crystal, system, theory, remark, result
Al(Me-amd)I2 adsorbed on Al/Co-terminated CoAl(110), "Me-amd: N,N'-dimethylacetamidinate", rev-vdW-DF2, an adsorbate has partly split, Al–C bond length in the adsorbate 2.35 Å; d(C–C) in the adsorbate 1.49 Å; Al–I bond length in the adsorbate 3.10 Å
AlCpCl2 adsorbed on Al/Ir-terminated IrAl(110), -, rev-vdW-DF2, -, Al–C bond length in the adsorbate 2.14 Å; longest Al-Cl bond length in the adsorbate 2.28 Å
Al(CH3CH(CH2)CH3)3 adsorbed on Al/Ni-terminated NiAl(110) precovered with 3.0 (Cp) per nm², 1.64 nm² cell, rev-vdW-DF2, it may split as it lands, Al–C bond length in the adsorbate 2.00 Å; longest C–C bond in the adsorbed species 1.54 Å
adsorbed Al(CH3)BrCl on Al/Sc-terminated Al3Sc(111), -, rev-vdW-DF2, "some starts fell apart, so it may be short-lived", Al–C bond length in the adsorbate 1.96 Å; C–H bond length in the adsorbate 1.10 Å; Al–Cl bond length in the adsorbate 2.26 Å